Simulation summary

crystal & symmetry & case & method & bulk elastic modulus [GPa] \\
\hline
TlAlPAs & P3m1 & keeping the InAlPAs lattice & PET-MAD-S 1.6+D3(BJ) (machine-learned potential) & 75 \\
Sn$_{2}$Si$_{2}$CGe$_{3}$ & R3m & - & PET-MAD-S 1.6 (machine-learned potential) & 73 \\